Calculated properties

[RPBE//rev-vdW-DF2] Sc/Si-terminated ScSi(010) surface with a layer of adsorbed N(CH3)2 (lattice parameters c < a < b), surface cell area 1.16 nm² (remark: not checked against measurements; the program warned about an electronic state): mean formation energy per adsorbate (4.3 per nm², against CH4(g), NH3(g) and H2(g)) = 1.92 eV, mean formation energy per adsorbate (6.0 per nm², against CH4(g), NH3(g) and H2(g)) = 2.56 eV
[LAK ΔSCF on r²SCAN geometries] a-In–Ga–Zn–O with cation ratio In:Ga:Zn = 1:3:6, In atom (neighbours O at 2.01, 2.12, 2.17, 2.40 and 2.51 Å; nearest metal Zn at 3.13 Å; 2.28 Å from the defect) at an O vacancy (charge +2; the missing O was bonded to 1 In and 2 Zn; nearest metals In at 2.3 Å, Zn at 2.6 Å, Zn at 2.9 Å, Zn at 2.9 Å and Zn at 3.1 Å) (remark: not checked against measurements; a learned potential made the glass; without the cell's charged background, about 0.2 eV higher per unit of positive charge): core-level In 3d binding-energy shift (relative to its element's mean in the defect-free film) = 0.69 eV
[r²SCAN on HSE06 geometries] 4H-silicon carbide, complex formed by an Al dopant on a Si site and O at an interstitial site, 4H polytype, charge 0, spin 1/2, on the quasi-cubic site of Si, about Cs symmetry, nucleus: C with 4 Si at 1.86 to 1.90 Å, 2.84 Å from the atom with the most spin, mean of 2 alike: net spin on the atom (in its Voronoi cell) = 0.037 electrons
[ωB97M-V/C-PCM//B3LYP-D4] the aqueous cleavage of the Zr-O bond of Zr(OH)3-OZr(OH)3 (a cluster model of ZrO2) by H2PO4⁻, 3 further explicit waters, etchant at 1 mol/L, an alternative to the lowest path found, a path on which the metal first binds the new group (remark: this method missed its lab check; the metal has fewer neighbors than in many solids, so may react far more easily than its film; the metal may hold too few waters; ωB97M-V's barriers on metals are below measured ones; forms with a further bridge, which can be much lower, were left out): Gibbs energy barrier at 25 °C (largest rise from the reactants or any minimum reached first) = 76.7 kJ/mol